Calculations on the etch step (*O)2SiF2 + HCl(g) + NH3(g) → (*O)SiClF2 + *OH + NH3(g) (HCl breaking the Si-O back bond, with NH3 as the proton's relay; once the site has reacted with 1 HF) on amorphous SiO2 with a surface OH concentration of 4.1 × 10¹⁴ cm⁻² (at the Si that starts bonded to F at 1.57, F at 1.58, O at 1.60 and O at 1.61 Å, whose 1.61 Å bond breaks, 1.45 nm² cell) with rev-vdW-DF2//r²SCAN+rVV10 (remark: not checked against measurements; a proton is already shared or passed in the adsorbed state; one patch of a glass that a learned potential made; one site of one small amorphous model; the surface is metastable, as it has a lower form) yield an E_coads (both molecules before reaction, negative when bound) of -2.03 eV.

With rev-vdW-DF2//r²SCAN+rVV10, we obtain for the etch step (*N)Si(OH)3 + H2O(g) + H2O(g) → *NH + H2O(g) + Si(OH)4(g) (H2O breaking the last Si-N back bond, with a second H2O as the proton's relay; once the site has reacted with 2 H2O; the site also has a dative bond to *NH2) on β-Si3N4(10-10) with 4.5 NH2 and 4.5 NH per nm² (1.32 nm² cell) (remark: not checked against measurements) an E_coads (both molecules before reaction, negative when bound) of -1.30 eV, a ΣE(isolated products) − ΣE(isolated reactants) of -0.19 eV, a reaction energy before product desorption (relative to isolated reactants) of -1.73 eV and a total desorption energy of the two gaseous products of 1.54 eV.

With r²SCAN+rVV10, we obtain for the etch step (*Si)(*SiH)2SiF + HF(g) + NH3(g) → (*SiH)2SiF2 + *SiH + NH3(g) (HF breaking the Si-Si back bond, with NH3 as the proton's relay) on H-covered Si(110) with one adatom bound to each topmost Si (1.25 nm² cell) (remark: not checked against measurements) an E_coads (both molecules before reaction, negative when bound) of -0.99 eV, a ΣE(isolated products) − ΣE(isolated reactants) of -1.01 eV, a reaction energy before product desorption (relative to isolated reactants) of -1.20 eV and a desorption energy of the gas-phase product of 0.19 eV.

Calculations on the etch step (*N)(*O)2SiF + HF(g) + H2O(g) → (*N)(*O)SiF2 + *OH + H2O(g) (HF breaking the Si-O back bond, with H2O as the proton's relay) on Si2N2O (amorphous, surface groups per nm²: 1.7 NH2, 3.4 OH, 3.4 NH) (at the Si that starts bonded to F at 1.59, O at 1.62, O at 1.62 and N at 1.70 Å, whose 1.62 Å bond breaks, 1.18 nm² cell) with r²SCAN+rVV10 (remark: not checked against measurements; one patch of a glass that a learned potential made; one site of one small amorphous model; the surface is metastable, as it has a lower form) yield an E_coads (both molecules before reaction, negative when bound) of -1.56 eV and an energy of the separated products relative to the separated reactants for the best site found of -0.51 eV.